First-principles data

With r2SCAN with semicore states, we obtain for an In atom (bonded to 6 O at 2.09 to 2.24 Å) in amorphous In-Ga-Zn oxide (In:Ga:Zn = 4:1:1) (defect-free, quenched sample 6) (remark: such values missed their lab check, which had only other elements; a learned potential made the glass) a quadrupole coupling C_Q of ¹¹⁵In of 73 MHz.

With DFT-r2SCAN, we obtain for dissolved Ag in ZrC (space group Fm-3m) (rich limits set by the pure elements or spontaneous vacancies, ignoring other compounds) (remark: not checked against measurements) an equilibrium activation energy of diffusion as an interstitial, from its most stable site (Zr-rich) of 6.37 eV and an equilibrium activation energy of diffusion as an interstitial, from its most stable site (C-rich) of 5.22 eV.

With DFT-r2SCAN, we obtain for an O atom (bonded to 2 Ga and 1 Zn; 2.65 Å from the defect) at interstitial H (charge -1; as a hydroxyl; nearest metals Zn at 2.5 Å, Ga at 2.5 Å, Zn at 2.6 Å, Ga at 2.8 Å and Ga at 3.0 Å) in amorphous gallium-zinc oxide (5:1 Ga:Zn) (remark: such values missed their lab check; a learned potential made the glass; metals trap two of the electrons) a quadrupole coupling C_Q of ¹⁷O of 5.54 MHz and a field-gradient asymmetry η of 0.76.

Calculations on substitutional Sb on the In site in GaInZnO₄ (space group #160) (ordered host, 1×10²⁰ defects per cm³ in charge state +2, excluding free-carrier scattering) with HSE06 (partly with r2SCAN force constants) + T-matrix and Boltzmann transport (remark: the same calculation in r2SCAN missed its lab check on dopants that give free carriers; the defect's scattering is probably a little low; the real, disordered material conducts heat much less well) yield a mean phonon-defect scattering rate (0.5 THz) of 0.015 ns⁻¹, a mean phonon-defect scattering rate (1 THz) of 0.22 ns⁻¹, a mean phonon-defect scattering rate (1.5 THz) of 1.0 ns⁻¹ and a mean phonon-defect scattering rate (2 THz) of 3.3 ns⁻¹.

With DFT-r2SCAN, we obtain for an O atom (bonded to 2 In and 1 Zn; to 3 In and 1 Zn without the defect; 1.55 Å from the defect) at interstitial H (charge -1; as a hydroxyl; nearest metals Zn at 2.5 Å, In at 2.6 Å, In at 2.6 Å, Ga at 2.6 Å and In at 2.9 Å) in amorphous mixed oxide of indium, gallium and zinc in the atomic proportions 3:1:1 (remark: not checked against measurements; a learned potential made the glass; metals trap two of the electrons, and in HSE06 such forms are almost never as stable as charge +1; includes a lasting rearrangement of the glass; without the cell's charged background, about 0.2 eV higher per unit of positive charge; with the core hole its sign may differ) an initial-state O 1s binding-energy shift (relative to its element's mean in the defect-free film) of 0.12 eV and an initial-state O 1s binding-energy shift (relative to the same atom without the defect) of 0.23 eV.

With DFT-r2SCAN, we obtain for cleavage on the (310) plane of Si (space group Fd-3m) (a cut that shares one atomic plane's atoms between the two sides) (remark: this cut was chosen for its relaxed work, and a flat one may break fewer bonds) a rigid separation energy (at a rigid opening of 1.05 Å) of 2.624 J/m², a rigid separation energy (at a rigid opening of 1.4 Å) of 3.407 J/m², a rigid separation energy (at a rigid opening of 1.9 Å) of 4.140 J/m², a rigid separation energy (at a rigid opening of 2.6 Å) of 4.541 J/m², a rigid separation energy (at a rigid opening of 3.6 Å) of 4.654 J/m² and a rigid separation energy (rigidly separated, far apart) of 4.703 J/m².

Calculations on an ordered monolayer of the aminosilane C16H37NSi (O-H* + R-SiMe2(NMe2) → O-SiMe2R* + HNMe2, R = dodecyl) on 4H-SiC(0001) with one OH on every top-layer Si atom (molecular coverage 2.04 nm⁻², 1 per periodic cell) with rev-vdW-DF2 (remark: this kind of calculation missed its lab check; on the hexagonally stacked one of this polytype's two terraces) yield a monolayer thickness (from the uncoated surface's top atom to the molecules', not counting H) of 8.6 Å.

With DFT-r2SCAN, we obtain for the Mo-N pair (Mo on Ru's site and interstitial N) in Ru (space group P63/mmc) (96-site supercell, 2.02 Å apart, sharing 4 host neighbours, N beside 5 Ru) a change in the relaxation volume on pairing of -0.3 Å³, a largest displacement of a host atom of 0.14 Å, a Bader charge of Mo of 0.97 e, a shortest Mo-Ru distance of 2.59 Å, a displacement of Mo off the lattice site of 0.12 Å and a Bader charge of N of -1.16 e.

Calculations on the reaction CH3OH* → CH3* + OH* on Rh(211) precovered with 1.7 hfac per nm² (1.78 nm² cell, hfac: hexafluoroacetylacetonate) with harmonic transition-state theory on r2SCAN+rVV10//rev-vdW-DF2 (remark: the same calculation in rev-vdW-DF2 missed its lab check on clean surfaces' barriers; the layer has a lower arrangement that the search missed; the search may have missed a lower arrangement of the layer; any barrier to entering the layer is left out; the slab's lower magnetic state isn't used) yield a log10 of the reaction probability per collision from the gas (300 °C, if the layer doesn't block it) of -4.3.

With B3LYP-D4/C-PCM with no outer waters, we obtain for [Hf(C₉H₆NO)(OH)₃(H₂O)] dissolved in water (distorted octahedral, singlet, ligand bound by 1 phenolic O and 1 ring N; ligand, in any protonation state: 8-hydroxyquinolinate) a bond length from Hf to the ligand's phenolic O of 2.111 Å, a bond length from Hf to the ligand's ring N of 2.406 Å, a shortest bond length from Hf to hydroxide of 2.010 Å, a longest bond length from Hf to hydroxide of 2.025 Å and a bond length from Hf to water of 2.348 Å.

With ωB97M-V//r2SCAN+rVV10, we obtain for the reaction O-H* + Ti(NMe2)4 → O-Ti(NMe2)3* + HNMe2 (first ligand exchange) on germanium (100)-(2×1) surface passivated with one OH and one H per dimer, OH groups in a line on one side of the dimer row (1.28 nm² supercell) (remark: r2SCAN+rVV10 missed its lab check on barriers; a lower path may exist) an activation barrier (from the adsorbed state) of 0.19 eV, a transition-state energy (relative to the separated reactants) of -0.74 eV, a reverse barrier (from the adsorbed products) of 0.79 eV and an overall barrier (largest rise from any state to a later one, desorption included) of 0.19 eV.

Calculations on a Ga atom (bonded to 6 O; to 5 O without the defect; 3.88 Å from the defect) at an O vacancy holding one H (charge -1; as H on metal; the missing O was bonded to 3 In and 1 Ga; nearest metals Ga at 1.8 Å, In at 2.2 Å, In at 2.4 Å, In at 2.7 Å and Ga at 2.8 Å) in amorphous indium-gallium oxide (1:2 In:Ga) with DFT-r2SCAN (remark: not checked against measurements; a learned potential made the glass; metals trap two of the electrons, and in HSE06 such forms are almost never as stable as charge +1; includes a lasting rearrangement of the glass; without the cell's charged background, about 0.2 eV higher per unit of positive charge; with the core hole its sign may differ) yield an initial-state Ga 1s binding-energy shift (relative to its element's mean in the defect-free film) of -0.25 eV and an initial-state Ga 1s binding-energy shift (relative to the same atom without the defect) of 0.03 eV.